First-principles data

- amorphous phase of InGaZnO4 (270 K/ps quench), Ga atom (bonded to 4 O; 2.32 Å from the defect) at interstitial H (charge +1; as a hydroxyl; nearest metals Ga at 2.3 Å, Zn at 2.5 Å, Zn at 2.6 Å, Ga at 2.6 Å and Zn at 2.8 Å): LAK on r2SCAN geometries (remark: such values missed their lab check; a learned potential made the glass; includes a lasting rearrangement of the glass) ⁷¹Ga quadrupolar coupling constant C_Q 12.8 MHz